First-principles data

Compound & Symmetry & Case & Theory & Remark & Result \\
\hline
tetragonal Na2NiH4 (sodium nickel hydride) & I4/mmm, No. 139 & - & mBEEF & - & density of states within about 0.4 eV of the Fermi level 0.150 states/eV per atom \\
tetragonal Co3PdNi2 intermetallic & P4/mmm, No. 123 & (101) facet, 7.3 Å thick film & GGA-PBEsol & - & mean distance to the nearest neighbour 2.375 Å; distance between the film's outermost nuclei 6.160 Å; shortest distance between two atoms 2.299 Å \\
rhombohedral Pt2NiAg intermetallic & R-3m, No. 166 & (11-20) facet, 4.1 Å thick film & r²SCAN & - & work function 4.68 eV \\
tetragonal Sr2AgGa intermetallic & P4/mmm, No. 123 & (110) facet, 8.1 Å thick film & GGA-PBEsol & - & surface energy 0.60 J/m² \\
Rb2Cu2Mn2Te3S & C2 & - & r²SCAN & not the ground state; doubtful & hole mass (harmonic mean over directions) 0.512 m_e \\
TiNiSi-type YPdAl & - & (001) facet, 15.3 Å thick film & MS1 & doubtful: it includes the strain energy of another functional's geometry & surface energy 1.50 J/m² \\
LiNbO3-type ZnSnO3 & - & Ag_Sn center, sublattice concentration 1/8 & LDA & doubtful: it includes the strain energy of another functional's geometry & substitution energy 6.72 eV \\
rhombohedral Cr2Hf2WC5 (chromium hafnium tungsten carbide) & R-3m, No. 166 & vanadium-for-W substitution, sublattice concentration 1/4 & GGA-PBEsol & - & density of states within about 0.4 eV of the Fermi level 0.463 states/eV per atom; spin polarisation near the Fermi level 17.76 %; net spin moment of the cell 4.022 μB; largest spin moment on one atom 1.293 μB \\
Cu8Sb (copper antimonide) & - & (110) surface slab, thickness ~11 Å, Au replacing the outermost Cu atoms & HISS & - & calculated band gap 0.00 eV \\
hexagonal Fe6GaGe (iron gallium germanide) & P-6m2, No. 187 & neutral Ge_Fe center (site 2 of 2), supercell of 24 atoms & AM05 & - & density of states within about 0.4 eV of the Fermi level 0.840 states/eV per atom; spin polarisation near the Fermi level -31.12 %; net spin moment of the cell 35.85 μB; largest spin moment on one atom 2.188 μB \\
monoclinic ScInAlN3 (scandium indium aluminum nitride) & P2/m, No. 10 & Sn_Al center, sublattice concentration 1/4 & optB88-vdW & doubtful: it includes the strain energy of another functional's geometry & substitution energy 3.97 eV \\
Cd4Sn3GeAs8 & C2 & - & r²SCAN & - & energy of formation -0.18 eV per atom \\
hexagonal Sc5Ge3 (scandium germanide) & P63/mcm, No. 193 & Ag_Sc center (15-fold site), sublattice concentration 1/20 & SCAN+rVV10 & - & density of states within about 0.4 eV of the Fermi level 0.598 states/eV per atom \\
cubic SrAg5 intermetallic & F-43m, No. 216 & - & r²SCAN & - & lattice constant a 7.945 Å \\
tetragonal ZrFeGa5 intermetallic & P4/mmm, No. 123 & neutral V_Ga center (12-fold site), pure-element reservoirs, 28-atom supercell & PET-OMat-S (machine-learned potential) & - & defect formation energy 0.92 eV \\
rhombohedral Hf3NbN4 (hafnium niobium nitride) & R-3m, No. 166 & (11-20) facet, 7.9 Å thick film & GGA-PBEsol & - & work function 3.64 eV \\